With r2SCAN+rVV10, we obtain for CaTiO₃ (perovskite, 8 f.u. cell, 2 Sr in place of Ca, 2 Zr in place of Ti) (one SQS, stress-free, space group Cc) (remark: not checked against measurements) an avg. bond distance for Zr of 2.069 Å, a minimum Zr bond distance d_min of 2.018 Å, an effective co-ordination number of zirconium of 6, a maximum Zr displacement from the ideal position of 0.08 Å and a maximum O displacement from the ideal position of 0.58 Å.